Within PBE0@PBE, trigonal indium gallium aluminum nitride (InGa3Al2N6) in P3m1 is found to have a theoretical widest gap near the Fermi level of 2.827 eV and a theoretical gap between filled and empty levels of 2.827 eV. Within PBEsol+DMFT, tetragonal intermetallic MnFeNi6 in P4/mmm is found to have a largest lasting moment of a d shell in the paramagnet of 3.430 μB and a largest instantaneous moment of a d shell of 3.613 μB.